First-principles data

clean NiSi(010) slab (Miller indices referred to the Pnma cell with b shortest), surface Ni atom (bonded to 4 Si, and to C and Al of the adsorbate; 0.2 Å above the adsorbate-free surface's top heavy atom) beside reacted AlEt3 (split into C4H10Al (on Ni) and C2H5 (on Si)), adsorption density 0.89 nm⁻² by PBEsol ΔSCF on r2SCAN+rVV10 geometries (remark: its lab check passed, but had no case like this; the thin slab distorts; the surface is metastable, as it has a lower form; its calibration, in a metal, may not carry over; other products may be lower) => Ni 2p3/2 BE (vs. EF, one-point calibration to experiment) 853.16 eV
bare NiAl(110), surface Ni atom (bonded to H, 6 Al and 4 Ni, and to Si of the adsorbate; level with the adsorbate-free surface's top heavy atom; one of 2 alike) beside intact adsorbed SiH3(NMe2), coverage 1.08 per nm² by PBEsol ΔSCF on r2SCAN+rVV10 geometries (remark: its lab check passed, but had no case like this) => Ni 2p3/2 BE (vs. EF, one-point calibration to experiment) 853.35 eV, Ni 2p3/2 binding energy shift relative to the substrate peak 0.48 eV